* Rh1 Si1 (Pnma), Os solute, chemical potentials bounded by the elemental phases or spontaneous vacancy formation, competing compounds not considered: RPBE on r²SCAN geometries (remark: the same calculation in r2SCAN missed its lab check) equilibrium activation energy of diffusion by Rh vacancies, from its most stable site (Rh-rich) 5.53 eV, equilibrium activation energy of diffusion by Rh vacancies, from its most stable site (Si-rich) 3.95 eV
* Al1 Rh1 (Pm-3m), Ag solute, chemical potentials bounded by the elemental phases or spontaneous vacancy formation, competing compounds not considered: PBEsol on r²SCAN geometries (remark: the same calculation in r2SCAN missed its lab check; this route is in doubt) equilibrium activation energy of diffusion by Rh vacancies, from its most stable site (Rh-rich) 7.82 eV, equilibrium activation energy of diffusion by Rh vacancies, from its most stable site (Al-rich) 3.29 eV